{"compound": "Ba3InPt3", "space_group": "No. 12", "method": "r²SCAN", "density of states at the Fermi level with spin-orbit coupling [per eV per atom]": 0.45}
{"compound": "La3LiMnO8Sr", "space_group": "No. 38", "method": "r2SCAN+U", "size of the Sr NMR quadrupolar coupling CQ [MHz]": 8.20, "highest pure quadrupole resonance frequency of strontium [MHz]": 1.28, "Vzz(Mn) [×10²¹ V/m²]": 9.05, "asymmetry parameter η of the Mn EFG tensor": 0.01, "size of the Mn NMR quadrupolar coupling CQ [MHz]": 72.2, "highest pure quadrupole resonance frequency of manganese [MHz]": 21.7}
{"compound": "AuSn2", "space_group": "I4/mcm", "method": "r²SCAN", "interband contribution to ε2 at 0.5 eV": 85, "interband contribution to ε2 at 0.75 eV": 80, "interband contribution to ε2 at 1 eV": 67, "interband contribution to ε2 at 1.25 eV": 53, "interband contribution to ε2 at 1.5 eV": 49, "interband contribution to ε2 at 2 eV": 30}
{"compound": "C18H15Br2Sb", "space_group": "No. 43", "method": "r2SCAN+rVV10", "occupation n_4p per Br atom": 5.5, "occupied Br 4p band center relative to the valence band maximum [eV]": -0.95}
{"compound": "ScPt4ZnGa2", "space_group": "P4/mmm", "method": "r²SCAN", "Vzz(Sc) [×10²¹ V/m²]": 0.24, "asymmetry parameter η of the Sc EFG tensor": 0.00, "size of the Sc NMR quadrupolar coupling CQ [MHz]": 1.27, "highest pure quadrupole resonance frequency of scandium [MHz]": 0.273, "Vzz(Zn) [×10²¹ V/m²]": 1.58, "asymmetry parameter η of the Zn EFG tensor": 0.00}
{"compound": "Ir4RhTi5", "space_group": "No. 123", "method": "r²SCAN", "Vzz(Rh) [×10²¹ V/m²]": 6.26, "asymmetry parameter η of the Rh EFG tensor": 0.00}
{"compound": "BaIn3Sn2", "space_group": "No. 12", "method": "r²SCAN", "bulk modulus [GPa]": 36}
{"compound": "C28H28O2P2", "space_group": "No. 2", "method": "HSE06", "calculated energy gap [eV]": 5.1}
{"compound": "Rh3Si7", "space_group": "No. 229", "method": "r²SCAN", "optical dielectric constant (real part, 633 nm)": 22, "ε″(633 nm)": 16}
{"compound": "Al6Cu5Ir", "space_group": "No. 71", "method": "r²SCAN", "occupation n_5d per Ir atom": 8.3, "Ir 5d-band center vs. EF (occupied states) [eV]": -3.83, "occupation n_3d per Cu atom": 9.7, "Cu 3d-band center vs. EF (occupied states) [eV]": -4.41, "occupation n_3p per Al atom": 2.5, "Al 3p-band center vs. EF (occupied states) [eV]": -4.88}
{"compound": "SrICl", "space_group": "P21/m", "method": "r2SCAN+rVV10 shifted to the HSE06 gap", "refractive index extrapolated to infinite wavelength": 1.81, "electronic part of the relative permittivity (εel)": 3.27, "n(589 nm)": 1.85, "zero-frequency electronic birefringence Δn(0)": 0.031, "Δn at 589 nm": 0.038, "constringence": 30}
{"compound": "K2Al2Sb2O7", "space_group": "P-3m1", "method": "HSE06", "calculated minimum direct band gap [eV]": 4.77, "calculated energy gap including spin-orbit interaction [eV]": 4.51, "calculated smallest same-k valence-to-conduction gap with SOC [eV]": 4.76}